First-principles data

RbTaSBr4 (C2), neutral Br vacancy (3-fold site), 28-atom cell / LDA (remark: doubtful: the moment doesn't fit the electron count, so bands are partly filled on this k-mesh) / calculated widest gap in the density of states around E_F 1.854 eV / calculated HOMO-LUMO energy gap ΔE_HL 0.000 eV
Al3N2P (I-4m2), neutral aluminum vacancy (next to 4 N), supercell size: 54 atoms, reference: pure elements / BLYP+D3(BJ) (remark: doubtful: it includes the strain energy of another functional's geometry) / defect formation enthalpy ΔH_f 5.63 eV
(11-20)-oriented BaMoSbO6 surface (P312), 10.8 Å thick film / HSE06 (remark: doubtful: the cells may differ in a second way, such as a distortion that only some of them made, so their differences needn't come from the stated change) / calculated band gap E_g 2.87 eV
Cs3K2AuAs2 (R-3m) / HSE06 / calculated lowest direct bandgap 1.956 eV
Fe2GeO5 (Cmcm) / WC / mean density of states in a window of roughly ±0.4 eV centred on E_F 0.495 states/eV per atom / degree of spin polarisation around E_F -10.70 % / highest spin magnetic moment among all atomic sites 3.785 Bohr magnetons
Cu2MnGeS4 (Pmn21), neutral antisite germanium on the manganese sublattice, 32-atom host supercell / r²SCAN / net spin magnetisation per cell 15 Bohr magnetons / highest spin magnetic moment among all atomic sites 4.304 Bohr magnetons
Cu2GaAl3 (P-4m2) / HSE12s (remark: doubtful) / mean density of states in a window of roughly ±0.4 eV centred on E_F 0.260 states/eV per atom
MgZnSSe (P63mc), neutral sulfur vacancy, supercell size: 32 atoms, reference: pure elements / PET-OMat-S (machine-learned potential) / defect formation enthalpy ΔH_f 3.84 eV